First-principles data

| compound | system | theory | remark | result |
|---|---|---|---|---|
| amorphous In-Ga-Zn oxide (In:Ga:Zn = 5:1:6) | O atom (bonded to 1 Ga and 2 Zn; to 1 In, 1 Ga and 1 Zn without the defect; 2.22 Å from the defect) at an O vacancy (charge 0; the missing O was bonded to 1 In, 1 Ga and 2 Zn; nearest metals Ga at 1.5 Å, In at 2.0 Å, Zn at 2.1 Å, Zn at 2.8 Å and Zn at 2.9 Å) | r2SCAN | such values missed their lab check; a learned potential made the glass | ¹⁷O quadrupolar coupling constant C_Q 4.44 MHz; EFG tensor asymmetry 0.71 |
| amorphous InGaZnO4 | O atom (bonded to 1 Ga and 2 Zn; 3.05 Å from the defect) at interstitial H (charge +1; as a hydroxyl; nearest metals Zn at 2.3 Å, Zn at 2.6 Å, Zn at 2.6 Å, Zn at 2.7 Å and Ga at 2.8 Å) | LAK on r²SCAN geometries | such values missed their lab check; a learned potential made the glass | ¹⁷O quadrupolar coupling constant C_Q 4.54 MHz |
| clean (100) surface of MgO | surface O atom (bonded to 4 Mg, and to Ti of the adsorbate; 0.5 Å above the adsorbate-free surface's top heavy atom) beside intact adsorbed TiCl4, coverage = 0.71/nm2 | r²SCAN+rVV10 | a bond of the surface opens | bond length d(O-Mg) 2.31 angstrom; O(surface)-Ti(adsorbate) bond distance 1.77 angstrom |
| gas-phase dissociative ionization e⁻ + VCl3(NMe2) → VCl2(NMe2)⁺ + Cl + 2 e⁻ | - | r²SCAN-D4//ωB97X-D3(BJ) | not checked against measurements | thermochemical onset at 0 K 11.36 eV |
| o-Hf0.5Zr0.5O2(100) on a-SiO2 | O atom (bonded to 2 Si at 1.61 to 1.62 Å with an angle of 144°; 5.9 Å into the amorphous SiO2 from the interface) in a stack | HSE06 ΔSCF | atoms' shifts narrowly missed their lab check; one small model of the interface; the alloy is an ordered stand-in; includes this model's interface dipole | O 1s core-level shift (CLS) from the average BE inside the orthorhombic Hf0.5Zr0.5O2 layer 2.02 eV |
| Cl_i defect in amorphous In-Ga-Zn oxide, cation ratio In:Ga:Zn = 1:4:1 | where at net charge -1 it sits as a chloride ion forming a 2.46 Å Cl–Zn bond plus 2.79 Å and 2.89 Å Cl–In bonds, electron chemical potential at the CBM, referred to (1/2)Cl2 | HSE06 | a learned potential made the glass; not checked against measurements; one site in one model; includes a lasting rearrangement of the glass | E_form, charge state -1 -0.49 eV |
| Ir(PF3)2 adsorbed on the Ir(111) surface | - | optB88-vdW//rev-vdW-DF2 | the same calculation in rev-vdW-DF2 missed its lab check | formation energy w.r.t. Ir(s) + HF(g) + PH3(g) + H2(g) -5.28 eV |
| Hf0.5Zr0.5O2:(Nb,N) in the polar Pca2₁ phase, 6.25% cation-site Nb and 3.12% anion-site N | fully relaxed, one Hf15Zr15Nb2O62N2 SQS, uniform shift-across (SA) switching path through Pbcm, O passing through the cation planes | r²SCAN+rVV10 | - | V/N_cation at the transition state 32.68 Å³; calculated band-gap energy (at the transition state) 3.62 eV |